formula	theory	r(Pt–Cl) of the reacting bond in the first reactant [Å]	MBO of the reacting Pt–Cl bond in reactant 1	Pt Hirshfeld charge (first reactant) [e]
the gas-phase insertion PtCl2(CO)2 + SiHCl → Pt(SiHCl2)Cl(CO)2	ωB97X-D3(BJ)	2.28	0.81	0.33